First-principles data

Within PBEsol on HSE06 geometries, Mg_Hf–Sc_Hf in baddeleyite-type hafnium dioxide (charge 0, spin 1/2, about C1 symmetry, nucleus: Hf with 7 O at 2.05 to 2.31 Å, 3.12 Å from the atom with the most spin) is found to have a Voronoi atomic spin population ρ of -0.004 electrons.
Within PBEsol on HSE06 geometries, Pt on Si's site next to Te on Si's site in diamond cubic Si (space group Fd-3m) (charge +1, spin 1/2, about Cs symmetry, nucleus: Si with 4 Si at 2.34 to 2.36 Å, 5.92 Å from the atom with the most spin) is found to have a Voronoi atomic spin population ρ of 0.014 electrons.